According to MACE-MPA-0 (machine-learned potential), RuFeTe4 (P2/m, No. 10) (uniaxial [010] strain of -1%) (remark: without LO-TO splitting) has a top zone-centre optical mode of 245 cm-1.

According to PBE+D3(BJ), MoSTe (P3m1, No. 156) ((0001)-plane biaxial strain: +0.5%) has an atomic volume of 20.6 A^3/atom.

According to DFT-LDA, LuFeTe3 (Pm-3m, No. 221) (remark: doubtful) has a formation enthalpy of -0.01 eV/atom.

At the SevenNet-l3i5 (machine-learned potential) level, MnSb2FeO6 (R3, No. 146) shows an atomic volume of 13.2 A^3/atom.